Simulation summary

compound & symmetry & system & theory & result \\
\hline
infinite-layer CaCoO₂ & P4/mmm & uniaxial strain ∥ [100]: +0.8% & SevenNet-l3i5 (machine-learned potential) & elastic strain energy 0.137 meV/atom; uniaxial stress (+ tensile, − compressive) 0.466 GPa \\
Cd₄SSeTe₂ & Pm & +1.2% (001) biaxial strain & PBEsol & elastic strain energy 1.544 meV/atom; half-trace of the in-plane stress tensor (compression negative) 0.766 GPa \\
Hf₃Zr₂C₅ & C2/m & uniaxial strain ∥ [001]: +1.6% & PET-OMat-S (machine-learned potential) & elastic strain energy 3.781 meV/atom; uniaxial stress (+ tensile, − compressive) 5.995 GPa \\
Sc₂GaAlO₆ & P-6m2 & +2.4% uniaxial deformation along [11-20], cell otherwise fixed & PBEsol & elastic strain energy 5.309 meV/atom; uniaxial stress (+ tensile, − compressive) 7.086 GPa \\
L12 Ni3Fe & Pm-3m & +1% uniaxial strain along [001], other dimensions held & MACE-MPA-0 (machine-learned potential) & elastic strain energy 1.036 meV/atom; uniaxial stress (+ tensile, − compressive) 2.939 GPa \\
B₂AsSb & P3m1 & -2.4% (0001) biaxial strain & PBE & elastic strain energy 18.91 meV/atom; half-trace of the in-plane stress tensor (compression negative) -8.017 GPa \\
Cs₂SnICl₅ & I4mm & +1.5% (100) biaxial strain & PET-MAD-S 1.6 (machine-learned potential) & elastic strain energy 0.995 meV/atom; half-trace of the in-plane stress tensor (compression negative) 0.306 GPa \\
anatase TiO₂ & - & -1.5% (001) biaxial strain & PBE & elastic strain energy 4.210 meV/atom; half-trace of the in-plane stress tensor (compression negative) -3.813 GPa \\